Calculated properties

Calculations on a PKA on the Te sublattice of antimony telluride (Sb2Te3) (tetradymite-type host, struck atom bonded to 3 Sb, 140-atom supercell, 0 K, lattice from r2SCAN+rVV10, kick about 3° from [0001], 53° from a neighbour bond, straight-line path 2.3 Å from the Te atom 3.8 Å ahead, one MD trajectory after a 11.9 eV recoil) with PBEsol on r²SCAN geometries (remark: not checked against measurements) yield a stored energy of the relaxed damage of 0.99 eV. Calculations on a PKA on the N sublattice of disilicon dinitride oxide (Si2N2O) (sinoite-type, c < b < a setting, 3-coordinated by Si, 200-atom cell, T = 0 K, PKA direction ~3° from [001], 63° from the closest bond direction, passing 0.2 Å from the N atom 4.8 Å ahead, one run, E_PKA = 61.6 eV) with HSE06 on r²SCAN geometries (remark: not checked against measurements) yield a stored energy of the relaxed damage of 7.90 eV. Calculations on a PKA on the Ga sublattice of gallium phosphide (GaP) (space group F-43m) (one 35.7 eV recoil event along [1 1 0.17] in a 144-atom cell at 0 K, 4-fold coordinated by P, launched 28° from the vector to a bonded neighbour, initial line of flight passing 0.5 Å from the Ga atom 3.8 Å ahead) with HSE06 on r²SCAN geometries (remark: not checked against measurements; the atoms were still rearranging at a trajectory's end) yield a stored energy of the relaxed damage of 7.69 eV. Calculations on a PKA on the N sublattice of boron nitride (BN) (space group F-43m) (E_PKA = 29.7 eV, one run, T = 0 K, 184 atoms, CN = 4 (B), initial velocity ≈3° off [100] and 52° off the PKA→bonded neighbor vector, impact parameter b = 0.2 Å to N 3.6 Å ahead) with RPBE on r²SCAN geometries (remark: not checked against measurements) yield a stored energy of the relaxed damage of 15.26 eV. With r²SCAN molecular dynamics, we obtain for a PKA on the Ga sublattice of gallium nitride (GaN) (space group P63mc) (hexagonal wurtzite lattice, struck atom bound to 4 nitrogen atoms, cell of 192 atoms at 0 K, knocked in the [0.91 -0.22 -0.69 -1] direction, 48° from heading straight for a bonded atom, initial line of flight missing the nitrogen atom 4.5 Å ahead by 0.9 Å) (remark: not checked against measurements) an E_stored (relaxed defects, E_PKA = 29.7 eV) of 11.36 eV. With PBEsol on r²SCAN geometries, we obtain for a PKA on the Se sublattice of tungsten diselenide (WSe2) (2H polytype, bonded to 3 W, 150-atom cell at 0 K, r2SCAN+rVV10 lattice, recoil about 3° off [0001] and 47° from a bonded neighbour, impact parameter 0.2 Å to the Se atom 3.3 Å ahead, single trajectory at 42.8 eV recoil energy) (remark: not checked against measurements; run without spin, though a magnetic state lies lower) a stored energy of the relaxed damage of 7.94 eV. Calculations on a PKA on the W sublattice of tungsten disulfide (WS2) (2H phase, S coordination 6, 150 atoms, 0 K, r2SCAN+rVV10 a and c, Miller-Bravais recoil direction [1 -0.71 -0.29 -0.73], 24° from the nearest bond, impact parameter 1.0 Å relative to the S atom 2.2 Å ahead, one trajectory, recoil energy 18.8 eV) with PBEsol on r²SCAN geometries (remark: not checked against measurements) yield a stored energy of the relaxed damage of 9.27 eV. With HSE06 on r²SCAN geometries, we obtain for a recoiling Hf atom in HfO2 (monoclinic baddeleyite structure, axes a < b < c, β = 99°, bonded to 7 O, 192-atom cell at 0 K, kicked along [-0.66 0.46 -1], 10° from pointing at a bonded neighbour, on a line that passes 0.4 Å from the O atom 2.2 Å ahead, one trajectory after a recoil of 61.6 eV) (remark: not checked against measurements) a stored energy of the relaxed damage of 13.10 eV. Calculations on a PKA on the Al sublattice of aluminum nitride (AlN) (space group P63mc) (WZ, 4 bonds to N, 192-atom cell, 0 K, knock-on ≈3° off [10-10], 59° from head-on with a bonded atom, impact parameter b = 0.5 Å to N 3.6 Å ahead, E_PKA = 97.2 eV, single run) with HSE06 on r²SCAN geometries (remark: not checked against measurements) yield a stored energy of the relaxed damage of 11.37 eV. With RPBE on r²SCAN geometries, we obtain for a PKA on the Ga sublattice of gallium antimonide (GaSb) (space group F-43m) (one 11.9 eV recoil event along [1 1 0.17] in a 144-atom cell at 0 K, 4-fold coordinated by Sb, launched 28° from the vector to a bonded neighbour, initial line of flight passing 0.5 Å from the Ga atom 4.3 Å ahead) (remark: not checked against measurements) a stored energy of the relaxed damage of 3.90 eV. With PBEsol on r²SCAN geometries, we obtain for a PKA on the Sb sublattice of aluminum antimonide (AlSb) (space group F-43m) (one 24.8 eV recoil event along [-0.08 -1 -0.75] in a 144-atom cell at 0 K, 4-fold coordinated by Al, launched 33° from the vector to a bonded neighbour, initial line of flight passing 0.7 Å from the Sb atom 4.3 Å ahead) (remark: not checked against measurements) a stored energy of the relaxed damage of 3.15 eV.